DFT results

1. Cu2ZnSnSeTe3 [Cm, No. 8], +3% biaxial strain in the (001) plane: r2SCAN+SOC electronic DOS in a window of about ±0.2 eV centered on the Fermi energy 0.056 states/eV per atom
2. CaMg3Se4 [Cm, No. 8], -2.4% uniaxial strain along [010]: HSE12s calculated minimum direct band gap 3.597 eV
3. CaMg2Se3 [Immm, No. 71]: SCAN+rVV10 atomic volume 22.2 A^3/atom
4. Ba2NiZn [R3m, No. 160]: PET-OMat-S (machine-learned potential) formation energy -0.12 eV/atom
5. In2BNAs2 [P3m1]: DFT-HSE06 (remark: without LO-TO splitting) ω_max(Γ) 986 1/cm
6. Cu2In4BiSbTe4 [C222, No. 21]: PET-MAD-S 1.6 (machine-learned potential) (remark: without LO-TO splitting) ω_max(Γ) 178 1/cm
7. CoPt2 [Immm, No. 71], on the lattice of RhPt2: r2SCAN+rVV10 electronic DOS in a window of about ±0.2 eV centered on the Fermi energy 0.711 states/eV per atom, mean Fermi speed 4.552 10⁵ m/s, spin polarization near EF -32.76 %, maximum atom-resolved spin moment 2.254 μ_B
8. BaCuAlSi2 [I-4m2, No. 119], +1.6% uniaxial strain along [001], other dimensions held: DFT (LDA) electronic DOS in a window of about ±0.2 eV centered on the Fermi energy 0.261 states/eV per atom, strain energy 2.304 meV/atom, σ (uniaxial, tension positive) 2.073 GPa
9. CuSn [P6/mmm]: SOGGA (remark: without LO-TO splitting) ω_max(Γ) 209 1/cm
10. RbKCd2As2 [P-3m1, No. 164], on the lattice of RbKCd2P2: DFT-PBEsol frequency of the lowest Γ-point optical mode (negative values denote imaginary frequencies) 38.14 1/cm
11. InGa2AlO6 [R-3], +1.5% biaxial strain in the (0001) plane: DFT-r2SCAN strain energy 7.381 meV/atom, average in-plane stress (σxx + σyy)/2 (tensile > 0) 7.366 GPa
12. LaZnGa3 [I4mm, No. 107]: rVV10 atomic volume 20.8 A^3/atom